At the r2SCAN on HSE06 geometries level, a defect pair of Na substituting for Mg and Ti substituting for Mg (NaMg–TiMg) in MgO (charge 0, spin 1/2, about Cs symmetry, nucleus: O with 5 Mg at 2.11 to 2.13 Å and 1 Ti at 2.12 Å, 2.12 Å from the atom with the most spin) (remark: in a test radical the isotropic part was over 25% off the all-electron value) shows an isotropic hyperfine parameter a for ¹⁷O of -2.12 MHz and an axial component of the ¹⁷O hyperfine tensor, (A∥ − A_iso)/2 of -3.30 MHz.
At the HSE06 hybrid DFT level, a defect pair of F substituting for O and Ga substituting for Al (FO–GaAl) in θ-Al2O3 (charge 0, spin 1/2, on the Al site with 4 O at a mean 1.77 Å and the O site with 3 Al at a mean 1.83 Å, about Cs symmetry, nucleus: O with 1 Ga at 1.89 Å and 3 Al at 1.89 to 1.92 Å, 1.89 Å from the atom with the most spin) (remark: this charge is never the stable one) shows an isotropic hyperfine parameter a for ¹⁷O of -130 MHz, an axial component of the ¹⁷O hyperfine tensor, (A∥ − A_iso)/2 of -14.3 MHz, a ¹⁷O quadrupole coupling constant of -0.92 MHz, an asymmetry parameter of the electric-field-gradient (EFG) tensor of 0.32, an integrated spin magnetization in the atom's Voronoi volume of 0.093 electrons and an integrated s spin density inside the atomic PAW sphere of 0.014 electrons.
At the DD-PBE0 on HSE06 geometries level, Cr substituting for La (CrLa) in A-type La2O3 (charge -2, spin 5/2, about C1 symmetry, nucleus: O with 4 La at 2.33 to 2.65 Å, 2.89 Å from the atom with the most spin) (remark: this charge is never the stable one; the ground state is unsure) shows an isotropic hyperfine parameter a for ¹⁷O of -4.38 MHz, an axial component of the ¹⁷O hyperfine tensor, (A∥ − A_iso)/2 of -1.15 MHz, a ¹⁷O quadrupole coupling constant of -1.74 MHz and an integrated spin magnetization in the atom's Voronoi volume of 0.063 electrons.
At the r2SCAN on HSE06 geometries level, a defect pair of F substituting for O and Ti substituting for Hf (FO–TiHf) in HfZrO4 [Pc] (polar orthorhombic phase, Hf and Zr in alternate (001) planes, charge +2, spin 1/2, on the O site with 1 Hf and 2 Zr at a mean 2.11 Å, about C1 symmetry, nucleus: O with 2 Hf at 2.06 to 2.11 Å and 1 Zr at 2.19 Å, 2.78 Å from the atom with the most spin) (remark: in a test radical the isotropic part was over 25% off the all-electron value) shows an isotropic hyperfine parameter a for ¹⁷O of -6.37 MHz and an axial component of the ¹⁷O hyperfine tensor, (A∥ − A_iso)/2 of -6.01 MHz.
At the DD-PBE0 on HSE06 geometries level, Y on Hf's site next to interstitial Li in monoclinic HfO2 [P21/c] (charge +1, spin 1/2, about C1 symmetry, nucleus: O with 2 Hf at 2.01 to 2.09 Å and 1 Y at 2.16 Å, 2.9 Å from the atom with the most spin) (remark: a lower, rearranged state exists) shows an isotropic hyperfine parameter a for ¹⁷O of -4.05 MHz, an axial component of the ¹⁷O hyperfine tensor, (A∥ − A_iso)/2 of -4.68 MHz, a ¹⁷O quadrupole coupling constant of 1.36 MHz and an integrated spin magnetization in the atom's Voronoi volume of 0.026 electrons.
According to PBEsol on HSE06 geometries, N on O's site next to Y on Zr's site in monoclinic ZrO2 [P21/c] (charge +3, spin 1/2, on the O site with 3 Zr at a mean 2.09 Å, about C1 symmetry, nucleus: O with 4 Zr at 2.13 to 2.27 Å, 2.56 Å from the atom with the most spin) has an isotropic hyperfine parameter a for ¹⁷O of -8.97 MHz, an axial component of the ¹⁷O hyperfine tensor, (A∥ − A_iso)/2 of -3.57 MHz, a ¹⁷O quadrupole coupling constant of -1.05 MHz and an integrated spin magnetization in the atom's Voronoi volume of 0.022 electrons.
According to PBEsol on HSE06 geometries, a defect pair of Zr substituting for Si and a native O interstitial (Zr_Si–O_i) in alpha-quartz SiO2 (charge -1, spin 1/2, about C1 symmetry, nucleus: O with 2 Si at 1.59 to 1.62 Å, 2.57 Å from the atom with the most spin) has an isotropic hyperfine parameter a for ¹⁷O of -15.9 MHz, an axial component of the ¹⁷O hyperfine tensor, (A∥ − A_iso)/2 of -3.88 MHz, a ¹⁷O quadrupole coupling constant of -5.25 MHz and an integrated spin magnetization in the atom's Voronoi volume of 0.024 electrons.
At the HSE06 hybrid DFT level, a defect pair of Al substituting for Ga and Zn substituting for Ga (AlGa–ZnGa) in β-Ga2O3 (charge +1, spin 1, on the Ga site with 4 O at a mean 1.84 Å and the Ga site with 6 O at a mean 2.00 Å, about C1 symmetry, nucleus: O with 3 Ga at 1.86 to 2.01 Å, 2.41 Å from the atom with the most spin) shows an isotropic hyperfine parameter a for ¹⁷O of -23.6 MHz, an axial component of the ¹⁷O hyperfine tensor, (A∥ − A_iso)/2 of -18.1 MHz, a ¹⁷O quadrupole coupling constant of 1.67 MHz, an asymmetry parameter of the electric-field-gradient (EFG) tensor of 0.08, an integrated spin magnetization in the atom's Voronoi volume of 0.211 electrons and an integrated s spin density inside the atomic PAW sphere of 0.007 electrons.
According to DD-PBE0 on HSE06 geometries, Si on Y's site next to Si on Y's site in cubic Y2O3 [Ia-3] (charge +1, spin 1/2, on the Y site with 6 O at a mean 2.28 Å and the Y site with 6 O at a mean 2.28 Å, about C1 symmetry, nucleus: O with 4 Y at 2.20 to 2.33 Å, 3.99 Å from the atom with the most spin) (remark: this charge is never the stable one) has an isotropic hyperfine parameter a for ¹⁷O of -14.0 MHz, an axial component of the ¹⁷O hyperfine tensor, (A∥ − A_iso)/2 of -2.59 MHz, a ¹⁷O quadrupole coupling constant of -0.73 MHz and an integrated spin magnetization in the atom's Voronoi volume of 0.057 electrons.
According to DD-PBE0 on HSE06 geometries, Al on Ge's site next to interstitial H in alpha-quartz GeO2 [P3121] (charge +1, spin 1/2, about C1 symmetry, nucleus: O with 1 Al at 1.82 Å and 1 Ge at 1.83 Å, with the most spin) (remark: HSE06, which gave the structure, may spread the hole too far) has an isotropic hyperfine parameter a for ¹⁷O of -59.5 MHz, an axial component of the ¹⁷O hyperfine tensor, (A∥ − A_iso)/2 of -131 MHz, a ¹⁷O quadrupole coupling constant of -13.7 MHz and an integrated spin magnetization in the atom's Voronoi volume of 0.876 electrons.
According to DD-PBE0 on HSE06 geometries, Cr on In's site in bixbyite In2O3 [Ia-3] (charge +2, spin 1/2, on the In site with 6 O at a mean 2.19 Å, about C2 symmetry, nucleus: O with 1 Cr at 1.73 Å and 2 In at 2.38 to 2.49 Å, 1.73 Å from the atom with the most spin, mean of 2 alike) has an isotropic hyperfine parameter a for ¹⁷O of 6.87 MHz, an axial component of the ¹⁷O hyperfine tensor, (A∥ − A_iso)/2 of -7.91 MHz, a ¹⁷O quadrupole coupling constant of -3.30 MHz and an integrated spin magnetization in the atom's Voronoi volume of -0.087 electrons.
At the PBEsol on HSE06 geometries level, Tc on Ti's site in tetragonal SrTiO3 [I4/mcm] (charge +2, spin 1/2, about C1 symmetry, nucleus: O with 1 Tc at 1.82 Å, 1 Ti at 2.21 Å and 2 Sr at 2.73 Å, 1.82 Å from the atom with the most spin) (remark: some of the distortion may be the host's own) shows an isotropic hyperfine parameter a for ¹⁷O of 1.10 MHz, an axial component of the ¹⁷O hyperfine tensor, (A∥ − A_iso)/2 of -1.52 MHz, a ¹⁷O quadrupole coupling constant of -0.78 MHz and an integrated spin magnetization in the atom's Voronoi volume of -0.018 electrons.
At the HSE06 hybrid DFT level, F on O's site next to P on Si's site in ZrSiO4 [I41/amd] (charge +1, spin 1/2, about Cs symmetry, nucleus: O with 1 Si at 1.64 Å and 2 Zr at 2.15 to 2.29 Å, 2.79 Å from the atom with the most spin, mean of 2 alike) (remark: this charge is never the stable one) shows an isotropic hyperfine parameter a for ¹⁷O of -21.7 MHz, an axial component of the ¹⁷O hyperfine tensor, (A∥ − A_iso)/2 of -7.99 MHz, a ¹⁷O quadrupole coupling constant of -2.67 MHz, an asymmetry parameter of the electric-field-gradient (EFG) tensor of 0.66, an integrated spin magnetization in the atom's Voronoi volume of 0.052 electrons and an integrated s spin density inside the atomic PAW sphere of 0.003 electrons.
According to r2SCAN on HSE06 geometries, Sc on Sn's site in rutile SnO2 [P42/mnm] (charge 0, spin 1/2, about Cs symmetry, nucleus: O with 2 Sn at 2.03 to 2.05 Å and 1 Sc at 2.09 Å, 2.95 Å from the atom with the most spin, mean of 2 alike) (remark: in a test radical the isotropic part was over 25% off the all-electron value) has an isotropic hyperfine parameter a for ¹⁷O of -5.97 MHz and an axial component of the ¹⁷O hyperfine tensor, (A∥ − A_iso)/2 of -7.11 MHz.
According to r2SCAN on HSE06 geometries, Cu on Hf's site in HfSiO4 [I41/amd] (charge +1, spin 2, about C1 symmetry, nucleus: O with 1 Si at 1.62 Å, 1 Cu at 2.06 Å and 1 Hf at 2.17 Å, 2.06 Å from the atom with the most spin) (remark: a lower, rearranged state exists; in a test radical the isotropic part was over 25% off the all-electron value) has an isotropic hyperfine parameter a for ¹⁷O of -14.0 MHz and an axial component of the ¹⁷O hyperfine tensor, (A∥ − A_iso)/2 of -7.60 MHz.